Computed values

Ru5AuGa6 (Immm)
functional: r2SCAN
mean Bader charge (Ru): -0.57 e
mean Bader charge (Au): -0.69 e
mean Bader charge (Ga): 0.59 e